{"compound": "Hf5TiC2N4", "space_group": "No. 12", "method": "PET-OMAD-S (machine-learned potential)", "GH [GPa]": 168.9, "Young's modulus E in the Hill approximation [GPa]": 413.7, "Poisson's ratio from the Hill-averaged bulk and shear moduli": 0.224}